crystal  system  functional  remark  enthalpy with the P31c phase taken as zero [meV atom⁻¹]
γ-silicon nitride  P = 1.5 GPa  r²SCAN  doubtful: it includes the strain energy of another functional's geometry  142.9